When a surface C atom (bonded to 3 Si, and to C of the adsorbate; level with the adsorbate-free surface's top heavy atom) beside intact adsorbed pyridine on adsorbate-free 4H-SiC(11-20) surface (coverage 0.93 per nm²) is calculated with HSE06 ΔSCF on r2SCAN+rVV10 geometries, the C 1s core ionization energy (relative to the vacuum level of the surface with no adsorbate, calibrated using one experimental peak) is 288.53 eV and the C 1s chemical shift referenced to the substrate's own C 1s line is 0.64 eV.
When a C atom (bonded to 3 H and N; one of 2 alike) of intact adsorbed SiMe3(NMe2) on clean β-Si<sub>3</sub>N<sub>4</sub>(10-10) surface (coverage 0.76 per nm²) is calculated with HSE06 ΔSCF on r2SCAN+rVV10 geometries (remark: its lab check passed, but had no case like this; a bond of the surface opens), the C 1s core ionization energy (relative to the vacuum level of the surface with no adsorbate, calibrated using one experimental peak) is 292.29 eV.
We ran r2SCAN ΔSCF on r2SCAN+rVV10 geometries on a C atom (in C5H14OSbSiTe; bonded to 3 H and C) of the adsorbed product of the step O-Sb(OEt)2* + Te(SiMe3)2 → O-Sb(OEt)(Te(SiMe3))* + SiMe3(OEt) (earlier: Sb(OEt)3 binds at O-H and loses OEt as EtOH) on (101) surface of α-cristobalite SiO<sub>2</sub> with a single-silanol density of 4.9 nm⁻² (coverage 0.61 per nm²) (remark: its lab check passed, but had no case like this; the product may have lower forms; less sure, as electrons probably drifted into a level that the hole pulls down) and found that its C 1s core ionization energy (relative to the vacuum level of the surface with no adsorbate, calibrated using one experimental peak) is 290.27 eV.
We ran HSE06 ΔSCF on r2SCAN+rVV10 geometries on a C atom (bonded to 3 H and N; one of 8 alike) of intact adsorbed Sn(NMe2)4 on hydroxylated monoclinic HfO<sub>2</sub>(-111) surface (2.3 terminal OH/nm², 2.3 bridging OH/nm²) (coverage 0.76 per nm²) (remark: its lab check passed, but had no case like this; at best metastable, as a reacted form is lower) and found that its C 1s core ionization energy (relative to the vacuum level of the surface with no adsorbate, calibrated using one experimental peak) is 290.44 eV.
When a C atom (in C5HF6O2; bonded to H and 2 C) of reacted hexafluoroacetylacetone (enol) (split into C5HF6O2 (on Y) and H (on O)) on clean bixbyite Y<sub>2</sub>O<sub>3</sub>(111) surface (coverage 0.52 per nm²) is calculated with r2SCAN ΔSCF on r2SCAN+rVV10 geometries (remark: its lab check passed, but had no case like this; other products may be lower; less sure, as electrons probably drifted into a level that the hole pulls down), the C 1s core ionization energy (relative to the vacuum level of the surface with no adsorbate, calibrated using one experimental peak) is 290.37 eV.
When a C atom (in C4H13N2Si; bonded to 3 H and N; one of 4 alike) of the adsorbed product of the step O-H* + SiH(NMe2)3 → O-SiH(NMe2)2* + HNMe2 on hydroxylated (0001) surface of α-Al<sub>2</sub>O<sub>3</sub> with OH coverages of 5.1 nm⁻² (terminal) and 5.1 nm⁻² (bridging) (coverage 0.73 per nm²) is calculated with PBEsol ΔSCF on r2SCAN+rVV10 geometries (remark: its lab check passed, but had no case like this; the product may have lower forms), the C 1s core ionization energy (relative to the vacuum level of the surface with no adsorbate, calibrated using one experimental peak) is 290.60 eV.
When a C atom (bonded to 3 H and C) of intact adsorbed Si(nPr)(OMe)3 on hydroxylated (-111) surface of monoclinic ZrO<sub>2</sub> with 4.5 bridging OH groups per nm² (coverage 0.75 per nm²) is calculated with HSE06 ΔSCF on r2SCAN+rVV10 geometries (remark: its lab check passed, but had no case like this; a bond of the surface opens), the C 1s core ionization energy (relative to the vacuum level of the surface with no adsorbate, calibrated using one experimental peak) is 290.36 eV.
When a C atom (bonded to 3 H and N; one of 4 alike) of intact adsorbed SiMe2(NMe2)2 on GaAs(110) (clean surface) (coverage 0.74 per nm²) is calculated with r2SCAN ΔSCF on r2SCAN+rVV10 geometries (remark: its lab check passed, but had no case like this), the C 1s core ionization energy (relative to the vacuum level of the surface with no adsorbate, calibrated using one experimental peak) is 290.95 eV.
We ran PBEsol ΔSCF on r2SCAN+rVV10 geometries on a C atom (in CO; bonded to O, and to 3 W of the surface) of the adsorbed product of the step Ni(CO)4 → Ni(CO)3* + CO* on clean W(110) (coverage 0.88 per nm²) (remark: its lab check passed, but had no case like this; the product may have lower forms) and found that its C 1s core-level binding energy (CLBE, Fermi-level reference, aligned to one measured peak) is 285.02 eV.
We ran r2SCAN ΔSCF on r2SCAN+rVV10 geometries on a C atom (in C14H18Ru; bonded to H, 2 C and Ru; one of 4 alike) of reacted Ru(EtCp)2 (rearranged) on bare Ru(0001) (coverage 0.99 per nm²) (remark: its lab check passed, but had no case like this; other products may be lower) and found that its C 1s core-level binding energy (CLBE, Fermi-level reference, aligned to one measured peak) is 284.47 eV.
We ran RPBE ΔSCF on r2SCAN+rVV10 geometries on a C atom (bonded to 3 H and As; one of 3 alike) of intact adsorbed AsMe3 on bare Cu(111) (coverage 1.14 per nm²) (remark: its lab check passed, but had no case like this; the hole is probably overscreened in this small cell) and found that its C 1s core-level binding energy (CLBE, Fermi-level reference, aligned to one measured peak) is 284.74 eV.
We ran r2SCAN ΔSCF on r2SCAN+rVV10 geometries on a C atom (bonded to O and 2 C, and to P of the surface) of intact adsorbed hexafluoroacetylacetone (enol) on bare InP(110) (coverage 0.68 per nm²) (remark: its lab check passed, but had no case like this) and found that its C 1s core ionization energy (relative to the vacuum level of the surface with no adsorbate, calibrated using one experimental peak) is 291.84 eV.
When a C atom (bonded to O and Cr; one of 3 alike) of intact adsorbed Cr(CO)6 on clean Mo(110) (coverage 0.89 per nm²) is calculated with PBEsol ΔSCF on r2SCAN+rVV10 geometries (remark: its lab check passed, but had no case like this), the C 1s core-level binding energy (CLBE, Fermi-level reference, aligned to one measured peak) is 286.16 eV.
We ran PBEsol ΔSCF on r2SCAN+rVV10 geometries on a C atom (in C2H5Ga; bonded to 2 H, C and Ga) of reacted GaEt3 (split into C2H5Ga (on Ir) and 2 × C2H5 (on Ir)) on clean Ir(111) (coverage 0.98 per nm²) (remark: its lab check passed, but had no case like this; other products may be lower) and found that its C 1s core-level binding energy (CLBE, Fermi-level reference, aligned to one measured peak) is 283.79 eV.
When a C atom (in C5H7O2; bonded to 3 H and C; one of 2 alike) of reacted acetylacetone (enol) (split into C5H7O2 (on Zn) and H (on O)) on clean wz-ZnO(10-10) surface (coverage 0.75 per nm²) is calculated with r2SCAN ΔSCF on r2SCAN+rVV10 geometries (remark: other products may be lower), the C 1s core ionization energy (relative to the vacuum level of the surface with no adsorbate, calibrated using one experimental peak) is 290.27 eV.
We ran PBEsol ΔSCF on r2SCAN+rVV10 geometries on a C atom (bonded to H and 2 C; one of 3 alike) of intact adsorbed pyridine on (111) face of silicon whose topmost atoms each carry a single fluorine atom (coverage 0.87 per nm²) (remark: an idealized termination; less sure, as electrons probably drifted into a level that the hole pulls down) and found that its C 1s core ionization energy (relative to the vacuum level of the surface with no adsorbate, calibrated using one experimental peak) is 291.88 eV.